Computed values

| Formula | Space group | Method | Result |
|---|---|---|---|
| SmMn4Ni6Ga2 | P4/nmm | DFT-PBE | formation energy per atom -0.16 eV atom⁻¹ |
| Ge3Sb2Se3Te3 | C2/m, monoclinic | SevenNet-0 (machine-learned potential) | lowest ω_opt(Γ) (< 0 if imaginary) -119.0 1/cm |